DFT results

hybrid DFT (HSE06) predicts that Y₄SeS₅ (P1̄, triclinic) (remark: doubtful: it includes the strain energy of another functional's geometry) has a ΔH_mix relative to Y₂Se₃ (C2/c) and Y₂S₃ (C2/c) of -4.579 meV per atom.